optB88-vdW//rev-vdW-DF2 predicts that SiF* + * → F* + Si* on Mo(111), with * a surface site (remark: not checked against measurements) has a ΔE_rxn (species adsorbed separately) of -0.50 eV. LAK on r²SCAN geometries predicts that an In atom (bonded to 5 O at 2.04 to 2.27 Å) in amorphous In-Ga-Zn oxide (In:Ga:Zn = 5:1:6) (defect-free, quenched sample 1) (remark: such values missed their lab check, which had only other elements; a learned potential made the glass) has a ¹¹⁵In NMR quadrupolar coupling parameter C_Q of -114 MHz. PBEsol on r²SCAN+rVV10 geometries gives a vacuum-separated Hf₀.₅Zr₀.₅O₂ (011) slab containing 8 cation planes and constructed from the non-centrosymmetric orthorhombic structure (space group Pca2_1) (polar axis c, Hf and Zr in alternate planes, 1×2 cell, with 3 × (OH⁻ added on the positive face and H⁺ added on the negative face) per 75 Å² cell) (remark: not checked against measurements; includes the effect of the field from its faces' net charge; it may have no barrier to the lower form; only metastable) a slab energy in excess of the bulk crystal and free H₂O at 0 K, divided by the total area of both surfaces of 0.933 J/m^2 and an energy with respect to the bulk monoclinic (P21/c) phase and isolated H₂O at 0 K of 328.0 meV per cation. rev-vdW-DF2 predicts that Zr_W in free-standing monolayer 2H-WSe₂ (remark: such values missed their lab check) has a (+/0) defect level above the top of the valence band of -0.23 eV, a (+/0) defect level below the bottom of the conduction band of 1.83 eV, a (+1/0) charge transition level relative to the vacuum level of -5.54 eV, a (0/−) defect level above the top of the valence band of 0.52 eV, a (0/−) defect level below the bottom of the conduction band of 1.08 eV and a (0/-1) charge transition level relative to the vacuum level of -4.80 eV. r2SCAN meta-GGA gives an In atom (bonded to 5 O at 2.09 to 2.17 Å) in amorphous phase of InGaZnO₄ (270 K/ps quench) (defect-free, quenched sample 5) (remark: such values missed their lab check, which had only other elements; a learned potential made the glass) a ¹¹⁵In NMR quadrupolar coupling parameter C_Q of 237 MHz and an EFG asymmetry parameter η of 0.57. transition-state theory on ωB97M-V//r²SCAN+rVV10 predicts that bis(cyclopentadienyl)dimethylhafnium adsorbed on amorphous Si₃N₄ with surface densities of 4.3 NH₂ and 4.3 NH per nm² (1.16 nm² cell, gas at 10 Pa) (remark: not checked against measurements; one patch of a glass that a learned potential made; the slab has a lower form) has a log10 θ_eq of the intact molecule at 250 °C, neglecting reactions of -5.3. scalar-relativistic PBE0 predicts that an isolated pair of neutral Se atoms (lowest electronic state found, classical scattering by the repulsive part of the potential, by centre-of-mass energy) (remark: not checked against measurements) has a momentum-transfer cross section at 100 eV of 4.19 Å², a momentum-transfer cross section at 300 eV of 2.57 Å², a momentum-transfer cross section at 1000 eV of 1.41 Å² and a momentum-transfer cross section at 3000 eV of 0.737 Å². LAK gives intermetallic PtIn in C2/m, #12 (r2SCAN structure, axes b < c < a) a resistivity scaling figure of merit ρλ (constant-λ approximation, from orientation-averaged σ) of 15.8 ×10⁻¹⁶ Ω m². PBE0-D3(BJ)//ωB97X-D3(BJ) gives gaseous TaOI⁻ (doublet, anion of: iodooxotantalum) a change in electronic energy from doublet to quartet of 0.05 eV. PBEsol on HSE06 geometries gives C on O's site next to a vacancy of O in beta-Ga2O3 in C2/m (charge +1, spin 1/2, on the O site with 3 Ga at a mean 1.91 Å and the O site with 4 Ga at a mean 2.01 Å, about Cs symmetry, nucleus: Ga with 3 O at 1.87 to 1.89 Å and 1 C at 1.94 Å, 1.94 Å from the atom with the most spin) (remark: this charge is never the stable one) a nuclear quadrupole coupling constant (NQCC) of gallium-69 of -37.8 MHz and a net spin within the atom's Voronoi cell of 0.020 electrons. transition-state theory on RPBE with r²SCAN+rVV10's prefactor gives a homoepitaxial Ir adatom at a close-packed step on Ir(100) (remark: the same calculation in r2SCAN+rVV10 missed its lab check on barriers) a jump rate per path over the step edge to the lower terrace at 25 °C of 6.2e-10 s⁻¹, a jump rate per path over the step edge to the lower terrace at 100 °C of 1.3e-05 s⁻¹, a jump rate per path over the step edge to the lower terrace at 250 °C of 1.2 s⁻¹ and a jump rate per path over the step edge to the lower terrace at 400 °C of 630 s⁻¹. r2SCAN meta-GGA gives the [11̄0]-axis Σ3 (441)/(225) asymmetric tilt CSL boundary in W (bcc) (remark: not checked against measurements) a work of separation (W_sep) of 5.33 J/m^2. optB88-vdW//r²SCAN+rVV10 gives the reaction [C2H3O2]* + Hf(NMe2)4 → NMe2* + [C2H3O2]Hf(NMe2)3* (Hf(NMe2)4 = tetrakis(dimethylamido)hafnium) at a full inhibitor layer of acetic acid (bound by AcOH + OH* → C2H3O2* + H2O; 4.1 per nm²) on a-TiO₂ (4.1 OH/nm²) (1.46 nm² cell) (remark: not checked against measurements; a higher saddle may lie on the way; an unconfirmed saddle; one patch of a glass that a learned potential made) a TS energy relative to separated reactants of -0.52 eV and an E_TS − E_IS, with the adsorbed state as initial state (IS) of 0.68 eV. PBEsol ΔSCF on HSE06 geometries gives a Ga atom (bonded to 1 O at 2.12 Å and 3 As at 2.42 to 2.57 Å; 1.0 Å into the In0.5Ga0.5As from the interface) in a stack of Al₂O₃ layer on the (110) surface of In₀.₅Ga₀.₅As (remark: atoms' shifts narrowly missed their lab check; one small model of the interface; the alloy is an ordered stand-in) a Ga 2p core-electron binding energy shift (ΔCEBE), with the In₀.₅Ga₀.₅As interior average set to zero of 0.45 eV, an initial-state Ga 2p binding-energy shift with respect to the average line position in the In₀.₅Ga₀.₅As interior of 0.17 eV and a total minus initial-state Ga 2p core-level shift (both relative to the mean line inside the In₀.₅Ga₀.₅As) of 0.28 eV. HSE06-D3//r²SCAN+rVV10 predicts that NO adsorption on Si(100)-2×1 with a single F on each atom of every dimer (coverage 0.85 per nm², intact) (remark: not checked against measurements; at best metastable, as a reacted form is lower in r2SCAN+rVV10) has an adsorption energy, negative when adsorption is favourable of -0.18 eV. LAK on r²SCAN geometries predicts that an In atom (bonded to 5 O; to 6 O without the defect; 3.63 Å from the defect) at interstitial H (charge -1; as a hydroxyl; nearest metals Zn at 2.2 Å, In at 2.4 Å, In at 2.6 Å, In at 2.7 Å and Ga at 3.0 Å) in amorphous In-Ga-Zn oxide (In:Ga:Zn = 3:1:2) (remark: such values missed their lab check, which had only other elements; a learned potential made the glass; metals trap two of the electrons, and in HSE06 such forms are almost never as stable as charge +1) has a ¹¹⁵In NMR quadrupolar coupling parameter C_Q of -188 MHz. r2SCAN meta-GGA predicts that intermetallic K₃Au₅In in Imma, #74 (r2SCAN structure, axes a < c < b) has a v_F (Fermi-surface average) of 5.48 ×10⁵ m/s. optB88-vdW//r²SCAN+rVV10 gives the reaction [C4H10O2Si]H* + RuO4 → [C4H10O2Si]ORuO2(OH)* at a full inhibitor layer of butyltrihydroxysilane (bound by Si(nBu)(OH)3 + H* → SiC4H11O2* + H2O; 2.8 per nm²), less one molecule per cell, on amorphous SiO2 with 4.1 OH per nm² (1.45 nm² cell) (remark: not checked against measurements; an unconfirmed saddle; one patch of a glass that a learned potential made; the slab has a lower form) a TS energy relative to separated reactants of 0.44 eV and an E_TS − E_IS, with the adsorbed state as initial state (IS) of 1.18 eV. r2SCAN meta-GGA predicts that a Ga atom (bonded to 4 O; 3.93 Å from the defect) at interstitial H (charge -1; as a hydroxyl; nearest metals Zn at 2.3 Å, Zn at 2.6 Å, Zn at 2.6 Å, In at 2.7 Å and Ga at 3.0 Å) in amorphous In-Ga-Zn-O (In:Ga:Zn = 5:1:3) (remark: such values missed their lab check; a learned potential made the glass; it may ionize in a larger cell; metals trap two of the electrons, and in HSE06 such forms are almost never as stable as charge +1) has a ⁷¹Ga quadrupole coupling C_Q (eQV_zz/h) of 18.5 MHz and an EFG asymmetry parameter η of 0.69. optB88-vdW//rev-vdW-DF2 predicts that the reaction Ru(EtCp)* → Ru(cyclo[C(CHCH3)CHCHCHCH])* + H* on Ru/Si-terminated CsCl-type RuSi(110) (remark: the same calculation in rev-vdW-DF2 missed its lab check) has a forward barrier E_a,fwd, referenced to the adsorbed reactant of 1.11 eV. r2SCAN meta-GGA gives an In atom (bonded to 6 O; 3.49 Å from the defect) at interstitial H (charge +1; as a hydroxyl; nearest metals Zn at 2.4 Å, Ga at 2.5 Å, In at 2.7 Å, Zn at 2.8 Å and Ga at 3.1 Å) in amorphous In-Ga-Zn-O (In:Ga:Zn = 2:1:1) (remark: such values missed their lab check, which had only other elements; a learned potential made the glass) a ¹¹⁵In NMR quadrupolar coupling parameter C_Q of 238 MHz and an EFG asymmetry parameter η of 0.88. LC-ωPBE-D3(BJ)/SMD//B3LYP-D4 gives the Ge(OH)₃-GeH₃ + HF reaction in water (Ge-Ge cleavage, Ge cluster model) (3 further explicit waters, etchant at 1 mol/L, associative path) (remark: this method missed its lab check; ωB97M-V's barriers for Ge and SiGe are far above those from measured etch rates) an effective activation Gibbs energy at 25 °C (maximum rise above the lowest preceding minimum, reactants included) of 171.1 kJ mol⁻¹ and a log₁₀(k_TST/s⁻¹) per bond (25 °C, [etchant] = 1 M) of -17.2. ωB97M-V//PBE0-D3(BJ) gives the gas-phase reaction InMe3(NMe3) → InMe3 + NMe3 (remark: this method missed its lab check) a bond dissociation enthalpy (BDE) at 298 K of 81.9 kJ mol⁻¹, a Δ_rG (298 K, 1 bar) of 32 kJ mol⁻¹, a Δ_rG (500 K, 1 bar) of -1 kJ mol⁻¹ and a Δ_rG (700 K, 1 bar) of -34 kJ mol⁻¹. RPBE on r²SCAN geometries predicts that platinum on a ruthenium site at a coherent twin boundary (CTB) on (101̄2) in ruthenium in P6₃/mmc, #194 (remark: not checked against measurements) has a segregation energy E_seg at the fault-plane site with the smaller atomic volume, negative if segregation is favourable of 0.114 eV and an E_seg at the most stable site near the fault, negative for binding of -0.157 eV.